{"formula": "VIrSb", "sg": "F-43m", "xc": "r2SCAN", "density [g/cm³]": 10.74, "cohesive energy [eV/atom]": 5.21, "states at Fermi level [per eV per atom]": 0.508}
{"formula": "BaAg2GeS4", "sg": "I222", "xc": "r2SCAN", "net magnetic moment [μB/atom]": 0.00}
{"formula": "Ba2CoRhN2", "sg": "P-3m1", "xc": "HSE06", "calculated least direct gap [eV]": 1.54}
{"formula": "PN2H", "sg": "P1", "xc": "HSE06", "calculated least direct gap [eV]": 5.64}
{"formula": "HgZnGeS4", "sg": "I-4", "xc": "HSE06", "calculated least direct gap [eV]": 2.80, "calculated band gap with spin-orbit coupling [eV]": 2.75, "density [g/cm³]": 4.69, "energy above competing phases [meV/atom]": 10}
{"formula": "KNaAu2O4", "sg": "Amm2", "xc": "r2SCAN+rVV10", "density [g/cm³]": 7.49, "energy above competing phases [meV/atom]": 29, "cohesive energy [eV/atom]": 3.54}
{"formula": "KN3", "sg": "C2/m", "xc": "r2SCAN", "density [g/cm³]": 2.02, "cohesive energy [eV/atom]": 3.97, "experimental value": "KN3 (body-centred tetragonal, I4/mcm): density = 2.04 g/cm³"}
{"formula": "Ba2LaSbO6", "sg": "R-3", "xc": "HSE06", "calculated band gap [eV]": 5.86}